Calculated properties

MoTlOCl4 [C2], +3% uniaxial strain along [001] | r²SCAN50 | maximum atom-resolved spin moment 0.945 μ_B
CHN5O3 [Cc] | rVV10 | calculated lowest direct band-gap energy E_dir 2.995 eV
CaLaNi2Si4 [Amm2] | HSE12 | calculated band gap 0.00 eV
manganese molybdate (MnMoO₄) [#125] | LAK (remark: not the ground state) | maximum atom-resolved spin moment 4.540 μ_B